Calculated properties

We ran r2SCAN+rVV10 on a surface Ir atom (bonded to O and 9 Ir, and to O of the adsorbate; 1.1 Å below the adsorbate-free surface's top heavy atom; one of 2 alike) beside intact adsorbed HCHO on (2×2)-O_fcc/Ir(111) at θ_O = 0.25 (surface concentration Γ = 0.98 nm⁻²) (remark: at best metastable, as a reacted form is lower) and found that its interatomic distance between bonded Ir and O atoms is 2.04 Å, its shortest Ir–Ir bond length is 2.58 Å, its largest bond length d(Ir–Ir) is 2.91 Å and its Ir–O(ads) bond length is 2.14 Å.